First-principles data

Task: estimate the G₀W₀@r2SCAN result for SnSiSe4 [I-4] (start: r²SCAN).
Answer: min. Eg^dir (G0W0, r2SCAN start) 2.99 eV and lowest direct bandgap relative to the fundamental bandgap (one-shot GW from r2SCAN) 0.01 eV